GGA-PBEsol predicts that phosphorus atoms randomly occupying aluminum lattice sites in ruthenium aluminide (Pm-3m) (6% of Al sites, equivalent to 2.8 per 100 total lattice sites) has a closest P···P contact of 3.16 angstrom, a minimum P–Al nearest-neighbor distance of 2.93 angstrom, a minimum P–Ru nearest-neighbor distance of 2.41 angstrom, a closest Al···Al contact of 2.83 angstrom, a minimum Al–Ru nearest-neighbor distance of 2.50 angstrom and a closest Ru···Ru contact of 2.75 angstrom.